[r2SCAN meta-GGA] elemental rhodium (Rh) [Fm-3m], O-O pair (interstitial O), 108-site supercell (remark: not checked against measurements; the interaction reaches far, so further shells and periodic images may matter): binding energy (of the most stable configuration found, positive if they attract) = 0.305 eV